crystal; case; method; remark; atomic binding energy to the surface, referenced to the atom in vacuum (positive if bound) [eV]
single In adatom on one-layer MoTe2; adsorbed without reacting with the surface; HSE06+D3(BJ)//r²SCAN+rVV10; the same calculation in r2SCAN+rVV10 missed its lab check; 1.75
single Mo adatom on clean GaAs(110); reacted surface configurations included; rev-vdW-DF2; "the same calculation in r2SCAN+rVV10 missed its lab check; may include a change of the surface itself; an atom lies within the surface; it reacts with the surface, and a lower structure may well be missing"; 4.14
single Pd adatom on clean InP(110); reacted surface configurations included; r²SCAN+rVV10; "this method missed its lab check; an atom lies within the surface; it reacts with the surface, and a lower structure may well be missing"; 3.89
single Fe adatom on clean ZrN(100); adsorbed without reacting with the surface; RPBE; the same calculation in r2SCAN+rVV10 missed its lab check; 2.35
single Sn adatom on one-layer MoSe2; adsorbed without reacting with the surface; HSE06+D3(BJ)//r²SCAN+rVV10; the same calculation in r2SCAN+rVV10 missed its lab check; 1.32
Sn on 1L 1T-PtSe2 (one adsorbed atom); adsorbed without reacting with the surface; r²SCAN+rVV10; this method missed its lab check; 1.63
a single Ta adatom on bare β-Si3N4(0001); unreacted with the surface; DFT-PBEsol; "the same calculation in r2SCAN+rVV10 missed its lab check; the intact adatom is only metastable; the surface is metastable, as it has a lower form"; 8.95
a single W adatom on Ge(100)-(2×1), with one H on each dimer atom; including any reaction with the surface; r²SCAN+rVV10; "this method missed its lab check; an atom lies within the surface; it reacts with the surface, and a lower structure may well be missing"; 5.07